Simulation summary

Crystal & Space group & Case & Theory & Remark & Result \\
\hline
an isolated pair of neutral Li and I atoms & - & lowest electronic state found & scalar-relativistic r2SCAN & - & E(HOMO) at a distance of 0.1 Å -2.29 eV; E(HOMO) at a distance of 0.125 Å -2.07 eV; E(HOMO) at a distance of 0.15 Å -2.12 eV; E(HOMO) at a distance of 0.2 Å -4.38 eV; E(HOMO) at a distance of 0.25 Å -5.42 eV; E(HOMO) at a distance of 0.3 Å -4.84 eV \\
cubic nickel monoaluminide (NiAl) & #221 & in tension along [100], other stresses relaxed & r²SCAN & past the first instability in r2SCAN & lateral strain in the [010] direction at 55% elongation -11.4 %; lateral strain in the [010] direction at 57.5% elongation -11.5 %; lateral strain in the [010] direction at 60% elongation -11.5 %; lateral strain in the [010] direction at 62.5% elongation -11.6 %; lateral strain in the [010] direction at 65% elongation -11.7 %; lateral strain in the [010] direction at 67.5% elongation -11.8 % \\